Calculations on a film, in (110) orientation, of Ta<sub>3</sub>In (with a thickness of about 7 Å) with DFT (LDA) yield a calculated VBM–CBM gap of 0.00 eV.